DFT results

According to r2SCAN, CaPd3H2 (calcium palladium hydride) (P4/mmm) has a net magnetic moment of 0.00 μB/atom.
At the r2SCAN+D4 level, nitryl hexafluorobromate ((NO2)BrF6) (R-3) shows a net magnetic moment of 0.00 μB/atom.
At the r2SCAN level, Rb3Ga4Al5 intermetallic (I-4m2) shows a net magnetic moment of 0.00 μB/atom.
According to r2SCAN, Zn3In2O6 (zinc indium oxide) (R3m) has a net magnetic moment of 0.00 μB/atom.